| formula | space group | measured | functional | formation energy [eV/atom] |
|---|---|---|---|---|
| NbAuZn2 | P4/mmm | - | DFT (r2SCAN) | -0.2 |
| holmium nickel silicide (HoNi2Si2) | I4/mmm, tetragonal | - | DFT (r2SCAN) | -0.9 |
| Ca4Cu3Ag | Pmm2 | - | DFT (r2SCAN) | -0.1 |
| hafnium silver nitride (Hf4AgN2) | Cmcm, orthorhombic | - | DFT (r2SCAN) | -1.1 |
| intermetallic ScRhIn4Ga | P4/mmm, tetragonal | - | DFT (r2SCAN) | -0.4 |
| MnNi3 | Pmmm | - | DFT (r2SCAN) | -0.1 |
| yttrium gold tin sulfide (YAuSnS3) | Pnma, orthorhombic | - | DFT (r2SCAN) | -1.2 |
| VW2Mo | F-43m | - | DFT (r2SCAN) | -0.1 |
| CrH2Cl6 | C2/c, monoclinic | - | r²SCAN+U+rVV10 | -0.8 |
| Ag2Al2TeSe3 | C2, monoclinic | - | r²SCAN+rVV10 | -0.6 |
| intermetallic MgRu4Sn3 | I4/mmm, tetragonal | - | DFT (r2SCAN) | -0.2 |
| intermetallic W3MnIr4 | I4/mmm, tetragonal | - | DFT (r2SCAN) | -0.3 |
| chromium palladium telluride (CrPd12Te3) | P4/mmm, tetragonal | - | DFT (r2SCAN) | -0.2 |
| D023 TiAl3 | - | TiAl3 (γ, I4/mmm): formation enthalpy -142.3 kJ/mol, or -0.3687 eV/atom | DFT (r2SCAN) | -0.4 |
| Rb2NpCl4F2 | C2/m, monoclinic | - | r²SCAN+rVV10 | -2.8 |
| intermetallic MgAg2Bi | P4/mmm, tetragonal | - | DFT (r2SCAN) | 0.0 |